Compound	Symmetry	Functional	Result
SrNbO3	Imma	GGA-PBEsol	density ρ 5.877 g/cm³; average nearest-neighbor distance 2.137 Å; lattice constant a 5.668 Å; length of lattice vector b 8.003 Å; cell parameter along the c axis 5.693 Å; average distance from the Nb site to its 6 nearest neighbors 2.015 Å
γ-La	-	GGA-PBEsol	DOS within ~0.2 eV of E_F 2.768 states/eV per atom; mean Fermi speed 3.151 10⁵ m/s